Simulation summary

crystal, symmetry, system, functional, remark, result
[In(C2H7NO)2(H2O)2]³⁺ in aqueous solution, -, "distorted octahedral, singlet, ligand bound by 2 alcohol OH and 2 amine N, protonated at coordinated alcohol O ×2; ligand, in any protonation state: ethanolamine", B3LYP-D4/C-PCM with no outer waters, -, largest harmonic vibrational wave number ν̃ 3794 cm-1
"initially bare Al(100), after adsorbing 9.4 Cl per nm²", -, 1.27 nm² cell, r²SCAN+rVV10, "a rebuilt layer, which a real surface needn't reach; this method missed its lab check on level shifts", "vacuum level relative to the Fermi level 5.57 eV; modification-induced work function change, ΔΦ 1.15 eV"
amorphous Ta2O5 with 4.7×10¹⁴ OH/cm², -, "reaction [C4H9S]* + MoCl5 → Cl* + [C4H9S]MoCl4 at a full inhibitor layer of butanethiol (bound by BuSH + OH* → C4H9S* + H2O; 3.1 per nm²), 1.27 nm² surface unit cell", HSE06-D3(BJ)//r²SCAN+rVV10, "not checked against measurements; a higher saddle may lie on the way; from a constrained structure, not a true saddle; one patch of a glass that a learned potential made; other bonds change too; the products lie above the transition state; the slab has a lower form", ETS − E(separated reactants) -1.28 eV
*CNH → *CN + *H on the Al/Co-terminated CoAl(110) facet, -, -, RPBE//rev-vdW-DF2, -, activation energy from the adsorbed reactant 0.62 eV
hawleyite (cadmium sulphide), -, magnesium interstitial, HSE06 + a hydrogenic model with r²SCAN's band mass, a lower state may be missing; this method missed its lab check, double donor level (+1/+2) above Ev 2.00 eV; double donor level (+1/+2) below Ec 0.11 eV; donor level (0/+1) above Ev 2.08 eV; donor level (0/+1) below Ec 0.03 eV
clean W(110), -, "reaction hexyne → C6H9* + H* (by C-H scission; hexyne = 3-hexyne), 1.13 nm² surface unit cell", r²SCAN+rVV10, not checked against measurements, "ΔE_rxn (separated reactants → adsorbed products, surface annealed) -5.15 eV"
a-Hf2Si2O5N2, -, "reaction Si-N + NH3 → Si-NH2 + H-N of one molecule with one Si-N bond, at one 1.7 Å bond picked as typical, with the attacked Si bonded to 2 O and 2 N, and the leaving N to 3 Si at angles of 122° and 123° to the bond, before the molecule comes", r²SCAN+rVV10, a learned potential made the glass, partial charge of the attacked silicon from Bader analysis 3.18 e; net atomic charge of the leaving N from Bader analysis -2.33 e
reaction Rh(acac)(CO)2* → Rh(acac)(CO)* + CO* on Rh(111) precovered with 1.3 acac per nm², -, "1.57 nm² cell, acac: acetylacetonate", harmonic transition-state theory on RPBE//rev-vdW-DF2, "may be too fast, as any rise to the separated fragments isn't counted", "log₁₀ of the forward rate constant kf (s⁻¹) at 200 °C 12.2; log₁₀ of the forward rate constant kf (s⁻¹) at 300 °C 12.5; log₁₀ of the forward rate constant kf (s⁻¹) at 400 °C 12.7; common logarithm of the reaction probability per surface collision from the gas phase at 300 °C, layer blocking not included -5.8"
protonolysis reaction IrF6 + (CH3)3CNH2 → Ir((CH3)3CNH)F5 + HF in the gas phase, -, -, PBE0-D3(BJ)//ωB97X-D3(BJ), the same calculation in ωB97M-V missed its lab check on activation energies; strong spin-orbit coupling is left out, 298 K activation enthalpy along the spin-quartet route from the free reactants 54.9 kJ/mol
a-SiO2 with 4.1 Si-CH3 groups/nm², -, "etch step (*O)2Si(CH3)2 + HCl(g) → (*O)SiCl(CH3)2 + *OH (HCl breaking the Si-O back bond), site: Si, initial bonds: O 1.64 Å, O 1.65 Å, C 1.84 Å, C 1.85 Å, bond broken: 1.65 Å, cell area: 1.45 nm²", r²SCAN+rVV10, one patch of a glass that a learned potential made; one site of one small amorphous model, "ΔE_ZPE, adsorbed reactant to TS 0.08 eV; zero-point vibrational energy (ZPVE) contribution to the transition state energy relative to isolated reactants 0.12 eV; zero-point contribution to the adsorption energy of the reactant 0.04 eV"
the coincidence interface of Cu(111) with N-terminated WC-type TaN(0001), -, "matched at 4:3 surface cells, rotated by 30°, TaN strained by -0.6% and -0.6%", RPBE, not checked against measurements; an idealized interface, work of separation between the interfacial Cu layer and the rest of the Cu 2.45 J m-2
rutile tin dioxide, P42/mnm, -, DFT-r2SCAN, -, on-site force constant of Sn along the softest direction 20.3 eV/Å²; Sn self-force constant in the principal direction of intermediate stiffness 25.1 eV/Å²; largest eigenvalue of the on-site force-constant matrix of Sn 33.6 eV/Å²
w-aluminum nitride, -, "sodium-on-aluminum substitution, -2 charge state, 1 × 10²⁰ defects per cm³, excluding scattering by free carriers, isotropic average", HSE06 (partly with r²SCAN force constants) + T-matrix and Boltzmann transport, the same calculation in r2SCAN missed its lab check on dopants that give free carriers; the defect's scattering is probably a little low, lattice thermal conductivity at room temperature with defect scattering from force-constant changes only 169 W/m-K
4H-silicon carbide, -, "carbon self-interstitial, 4H polytype, charge -2, C1 symmetry, local vibrational mode: the highest of 2, an asymmetric C-C-Si stretch", HSE06 at r²SCAN's lattice, -, vibrational frequency in the harmonic approximation 1370 cm-1
"e + SiHFBr2 → Br + SiHFBr+ + 2e (dissociative ionization, gas phase)", -, -, PBE0-D3(BJ)//ωB97X-D3(BJ), not checked against measurements, "Eth (thermochemical, 0 K) 12.00 eV"
*CNC(CH3)NC + *O → *CNC(CH2)NC + *OH on Co(0001), -, -, RPBE//rev-vdW-DF2, not checked against measurements, "reaction energy E_rxn, non-interacting separate adsorbates 0.98 eV"
amorphous Al2O3 with 7.2 OH per nm², -, "reaction O-[C4H12NSi]* + AlMe2(OiPr) → O-AlMe(OiPr)* + [C4H12NSi]Me (AlMe2(OiPr) = isopropoxodimethylaluminium) at a full inhibitor layer of bis(dimethylamino)dimethylsilane (bound by SiMe2(NMe2)2 + H* → SiC4H12N* + C2H7N; 1.8 per nm²), 1.11 nm² cell, gas at 10 Pa", transition-state theory on r²SCAN+rVV10, not checked against measurements; one patch of a glass that a learned potential made; the slab has a lower form; with estimated vibrations, "log₁₀ of the Arrhenius prefactor for the surface reaction starting from the adsorbed state, in s⁻¹, at 250 °C 13.1; lg(k/s⁻¹) for the reaction starting from the adsorbed state, 250 °C -13.1"
"amorphous WO3 slab with a surface OH density of 4.1 per nm², modeling the native oxide on tungsten", -, "reaction O-H* + HfCp2Me2 → O-Hf(C5H5)2Me* + CH4 (HfCp2Me2 = bis(cyclopentadienyl)dimethylhafnium), 1.46 nm² surface unit cell", r²SCAN+rVV10, this method missed its lab check on barriers; a lower path may exist; one patch of a glass that a learned potential made, ΔE‡ (from the adsorbed state) 0.13 eV; ETS − E(separated reactants) -0.81 eV
a-InGaZnO4 obtained at a quenching rate of 3 K ps⁻¹, -, "O atom (neighbours Zn at 1.86 Å (which has 4 O), In at 2.06 Å (6 O), In at 2.09 Å (6 O)), quenched sample no. 1, free of defects, convolved with a 1 eV broadening function, energies calibrated on the observed peak of ZnO", r²SCAN with half a core hole, not checked against measurements; a learned potential made the glass, "O K-edge σ_abs at peak 1 of 4 1.13 Mb; X-ray absorption cross-section σ at the 2nd of 4 O K-edge peaks 0.75 Mb; O K-edge XAS peak height (absolute cross section, 3rd of 4 peaks) 0.69 Mb; absolute height of the 4th of 4 oxygen K-edge XAS peaks 0.62 Mb"
gaseous Si(NMe2)2(OMe), -, name: bis(dimethylamido)(methoxo)silicon, binary-encounter-Bethe (BEB) theory on Hartree-Fock orbitals with an ωB97M-V threshold, not checked against measurements, maximum of the total ionization cross section σ_ion(E) for electron collisions 22.5 Å²; electron energy at the ionization cross section maximum 77 eV
5-layer stack of MoS2 in AbA BcB CaC AcA CbC stacking, -, "stacking order: bottom → top, anions: uppercase", r²SCAN+rVV10, -, lattice constant set equal to that of the freestanding monolayer 3.171 Å
amorphous In-Ga-Zn oxide (In:Ga:Zn = 1:1:2), -, "O atom (bonded to 1 Ga and 3 Zn; 3.84 Å from the defect) at interstitial H (charge -1; as H on metal; nearest metals Zn at 1.7 Å, Zn at 1.8 Å, Ga at 2.2 Å, Zn at 2.9 Å and Zn at 3.1 Å)", LAK on r²SCAN geometries, such values missed their lab check; a learned potential made the glass; usually not the lowest form at this charge; includes a lasting rearrangement of the glass, oxygen-17 quadrupolar coupling C_Q 2.04 MHz
cubic Y2O3, Ia-3, "F on O's site next to interstitial H, charge 0", DFT-r2SCAN, -, Bader charge of one Y atom 0.5 Å from the defect center 2.18 e; Bader charge of one O atom 1.9 Å from the defect center -1.45 e; Bader charge of one O atom 2.2 Å from the defect center -1.45 e; Bader charge of one O atom 2.7 Å from the defect center -1.44 e; Bader charge of one Y atom 3.6 Å from the defect center 2.20 e; Bader charge of one Y atom 3.7 Å from the defect center 2.21 e
inverse spinel zinc orthostannate, P4122, calcium-on-tin substitution, DFT-r2SCAN, this charge state isn't settled, QTAIM charge of the Ca atom with the defect in the +1 charge state 1.54 e
(CH3)2NNH2 adsorbed on the N termination of epsilon-TaN(10-11), -, -, detailed balance with unit sticking on rev-vdW-DF2, this method missed its lab check on binding energies, log10 of the desorption rate constant in s⁻¹ at 200 °C -3.0; log10 of the desorption rate constant in s⁻¹ at 300 °C 0.6; log10 of the desorption rate constant in s⁻¹ at 400 °C 3.1
gas-phase reaction CH3CH2CH2N(CH3)CH3 → CH3CH2CH2 + N(CH3)2, -, -, ωB97M-V//PBE0-D3(BJ), not checked against measurements, reaction enthalpy at 298 K 325.6 kJ/mol
the gas-phase dissociative electron attachment e⁻ + SiI(NMe2)3 → SiI(NMe2)2 + NMe2⁻, -, -, B2GP-PLYP-D3(BJ)//ωB97X-D3(BJ), not checked against measurements, "Eth (thermochemical, 0 K) 3.62 eV"
bare MgO(100), -, "reaction Mg(CH3COO)2* + 2 H* (on O) → Mg vacancy holding 2 H + Mg(CH3COO)2(g) at a top Mg atom (originally bonded to 5 O), 1.41 nm² cell", HSE06-D3(BJ)//r²SCAN+rVV10, not checked against measurements; a state may be metastable, etch product desorption energy 3.43 eV
reaction BC* → B* + C* on Ni/Si-terminated NiSi(111), -, -, harmonic transition-state theory on rev-vdW-DF2, this method missed its lab check on barriers; the surface itself rearranges, "log10 of the reverse rate coefficient in s⁻¹ per surface site at 300 °C, for unit coverages of the reacting species 3.0"
"amorphous MoO3 surface bearing 4.1 OH groups per square nanometer, a model of the native oxide on Mo metal", -, "reaction Ru(tmm)(CO)3 → Ru(tmm)(CO)2* + CO (Ru(tmm)(CO)3 = tricarbonyl(trimethylenemethane)ruthenium) at a full inhibitor layer of 3-hexyne (bound by hexyne + H* → C6H11*; 2.7 per nm²), supercell area 1.46 nm², p_gas = 10 Pa", transition-state theory on rev-vdW-DF2//r²SCAN+rVV10, not checked against measurements; an unconfirmed saddle; one patch of a glass that a learned potential made; with estimated vibrations, "log10 of the net rate per site in s⁻¹ at 150 °C, for this reaction in the absence of competing ones -19.2; log10 of the net rate per site in s⁻¹ at 250 °C, for this reaction in the absence of competing ones -15.6; log10 of the net rate per site in s⁻¹ at 350 °C, for this reaction in the absence of competing ones -13.1"
"amorphous multicomponent oxide with In, Ga and Zn cations in a mole ratio of 1:3:2", -, "Zn atom (bonded to 4 O; 2.24 Å from the defect) at interstitial H (charge +1; as a hydroxyl; nearest metals Zn at 2.2 Å, Zn at 2.4 Å, Ga at 2.4 Å, Zn at 2.5 Å and Zn at 2.5 Å)", HSE06 on r²SCAN geometries, such values missed their lab check; a learned potential made the glass, nuclear quadrupole coupling constant C_Q of ⁶⁷Zn 36.3 MHz
cubic carbon (C), Fd-3m, "substitutional chlorine, charge state +2, 1 unpaired electron", DFT-HSE06, "from a small supercell, whose images affect the defect strongly; the force constants are rough", on-site force constant of Cl along the softest direction 28.2 eV/Å²; Cl self-force constant in the principal direction of intermediate stiffness 33.6 eV/Å²; largest eigenvalue of the on-site force-constant matrix of Cl 33.6 eV/Å²